Computed values

Within GGA-PBEsol, Mg3Rh2Zn4 in C2/m (remark: without LO-TO splitting) is found to have a highest zone-center phonon frequency of 327 cm⁻¹. PdAu2Zn6 in C2/m was studied in PET-MAD-S 1.6 (machine-learned potential) (remark: without LO-TO splitting), where its highest zone-center phonon frequency equals 184 cm⁻¹. In2Sb4Te9 in Cm was studied in MACE-MPA-0+D3(BJ) (machine-learned potential) (remark: without LO-TO splitting), where its highest zone-center phonon frequency equals 169 cm⁻¹. Within GGA-PBEsol, PdAuBi4 in P2_1/c (remark: without LO-TO splitting) is found to have a highest zone-center phonon frequency of 162 cm⁻¹. Co3Ni3Cu in P6_3/m was studied in MACE-MPA-0 (machine-learned potential) (remark: without LO-TO splitting), where its highest zone-center phonon frequency equals 272 cm⁻¹. Within PET-OMat-S (machine-learned potential), Ga5PAs3Sb in R3m (remark: without LO-TO splitting) is found to have a highest zone-center phonon frequency of 334 cm⁻¹. Within SevenNet-0 (machine-learned potential), VPd2Cu in P4/mmm (remark: without LO-TO splitting) is found to have a highest zone-center phonon frequency of 234 cm⁻¹. Within SevenNet-0 (machine-learned potential), RuNi2Cu2 in R-3m (remark: without LO-TO splitting) is found to have a highest zone-center phonon frequency of 226 cm⁻¹. Within PET-MAD-S 1.6 (machine-learned potential), RaPo in Fm-3m (remark: without LO-TO splitting) is found to have a highest zone-center phonon frequency of 62 cm⁻¹. Within PET-OMAD-S (machine-learned potential), MgRh2Al in P4/mmm (remark: without LO-TO splitting) is found to have a highest zone-center phonon frequency of 357 cm⁻¹. Sr3YZn4 in P4/mmm was studied in GGA-PBEsol (remark: without LO-TO splitting), where its highest zone-center phonon frequency equals 140 cm⁻¹. Within GGA-PBEsol, La2RuFeSi4 in Amm2 (remark: without LO-TO splitting) is found to have a highest zone-center phonon frequency of 446 cm⁻¹. Within GGA-PBEsol, Pt2Ni5Ga2 in C2/m (remark: without LO-TO splitting) is found to have a highest zone-center phonon frequency of 254 cm⁻¹. Rh2In2Sn in P-3m1 was studied in GGA-PBEsol (remark: without LO-TO splitting), where its highest zone-center phonon frequency equals 200 cm⁻¹. TaFeGe in P-62m was studied in r²SCAN (remark: without LO-TO splitting), where its highest zone-center phonon frequency equals 314 cm⁻¹. FeCo3Pt in P2_1/m was studied in PET-OMat-S (machine-learned potential) (remark: without LO-TO splitting), where its highest zone-center phonon frequency equals 245 cm⁻¹. Within SevenNet-0 (machine-learned potential), MnCoPtAl in F-43m (remark: without LO-TO splitting) is found to have a highest zone-center phonon frequency of 216 cm⁻¹. Co4NiCu in P3m1 was studied in MACE-MPA-0 (machine-learned potential) (remark: without LO-TO splitting), where its highest zone-center phonon frequency equals 256 cm⁻¹. Within EAM (force field), Ta4Mo in R-3m (remark: without LO-TO splitting) is found to have a highest zone-center phonon frequency of 186 cm⁻¹. ScNi3Ga2 in P63/mmc was studied in GGA-PBEsol (remark: without LO-TO splitting), where its highest zone-center phonon frequency equals 258 cm⁻¹. HfTi3C2As2 in P3m1 was studied in GGA-PBEsol (remark: without LO-TO splitting), where its highest zone-center phonon frequency equals 594 cm⁻¹. Within PET-MAD-S 1.6 (machine-learned potential), PbSn2S2Se in Cmc21 (remark: without LO-TO splitting) is found to have a highest zone-center phonon frequency of 215 cm⁻¹. Sc2Rh4Pt2B in I4/mmm was studied in GGA-PBEsol (remark: without LO-TO splitting), where its highest zone-center phonon frequency equals 672 cm⁻¹. Ba4Ga in I4/m was studied in PET-MAD-S 1.6 (machine-learned potential) (remark: without LO-TO splitting), where its highest zone-center phonon frequency equals 109 cm⁻¹. Co2PtNi2 in I4/mmm was studied in PET-OMat-S (machine-learned potential) (remark: without LO-TO splitting), where its highest zone-center phonon frequency equals 250 cm⁻¹. Cd5Se4Te in I-4 was studied in PET-OMat-S (machine-learned potential) (remark: without LO-TO splitting), where its highest zone-center phonon frequency equals 176 cm⁻¹. TaCoCuAl in F-43m was studied in GGA-PBEsol (remark: without LO-TO splitting), where its highest zone-center phonon frequency equals 303 cm⁻¹. Hf3Zr3GaSb2 in P-62m was studied in GGA-PBEsol (remark: without LO-TO splitting), where its highest zone-center phonon frequency equals 269 cm⁻¹. Within GGA-PBEsol, La2Sc4Ge3O2 in I4/mmm (remark: without LO-TO splitting) is found to have a highest zone-center phonon frequency of 418 cm⁻¹. Cd2Hg2SSe3 in P3m1 was studied in GGA-PBEsol (remark: without LO-TO splitting), where its highest zone-center phonon frequency equals 264 cm⁻¹. Mg4ScSe5 in I4/mmm was studied in PET-OMat-S (machine-learned potential) (remark: without LO-TO splitting), where its highest zone-center phonon frequency equals 231 cm⁻¹. Within GGA-PBEsol, Cs2NbSeCl5 in I4mm (remark: without LO-TO splitting) is found to have a highest zone-center phonon frequency of 336 cm⁻¹.